compound	symmetry	case	method	result
tetragonal IrNi2ScB	P4/mmm, #123	193Ir Mössbauer spectrum	r2SCAN meta-GGA	quadrupole splitting ΔE_Q of Ir -3.74 mm/s; iridium electric field gradient (V_zz) -24.3 ×10²¹ V/m²; asymmetry parameter of the electric field gradient at Ir 0.00
triclinic IrNa4O5	P-1, #2	193Ir Mössbauer spectrum	r2SCAN meta-GGA	quadrupole splitting ΔE_Q of Ir -2.99 mm/s; iridium electric field gradient (V_zz) -19.0 ×10²¹ V/m²; asymmetry parameter of the electric field gradient at Ir 0.36
tetragonal BiAuAg2	P4/mmm, #123	197Au Mössbauer spectrum	r2SCAN meta-GGA	quadrupole splitting ΔE_Q of Au -0.29 mm/s; gold electric field gradient (V_zz) -2.75 ×10²¹ V/m²; asymmetry parameter of the electric field gradient at Au 0.00
orthorhombic IrNiCrV	Pmmm, #47	193Ir Mössbauer spectrum	r2SCAN meta-GGA	quadrupole splitting ΔE_Q of Ir -0.80 mm/s; iridium electric field gradient (V_zz) -4.98 ×10²¹ V/m²; asymmetry parameter of the electric field gradient at Ir 0.48
monoclinic IrRh4La7	Cm, #8	193Ir Mössbauer spectrum	r2SCAN meta-GGA	quadrupole splitting ΔE_Q of Ir 0.62 mm/s; iridium electric field gradient (V_zz) 3.80 ×10²¹ V/m²; asymmetry parameter of the electric field gradient at Ir 0.56
hexagonal SnAuSc	P63mc, #186	197Au Mössbauer spectrum	r2SCAN meta-GGA	quadrupole splitting ΔE_Q of Au 0.35 mm/s; gold electric field gradient (V_zz) 3.32 ×10²¹ V/m²; asymmetry parameter of the electric field gradient at Au 0.00
tetragonal AuScP2	P4/nmm, #129	197Au Mössbauer spectrum	r2SCAN meta-GGA	quadrupole splitting ΔE_Q of Au 1.43 mm/s; gold electric field gradient (V_zz) 13.5 ×10²¹ V/m²; asymmetry parameter of the electric field gradient at Au 0.00
hexagonal InAuTi	P63/mmc, #194	197Au Mössbauer spectrum	r2SCAN meta-GGA	quadrupole splitting ΔE_Q of Au -1.17 mm/s; gold electric field gradient (V_zz) -11.1 ×10²¹ V/m²; asymmetry parameter of the electric field gradient at Au 0.00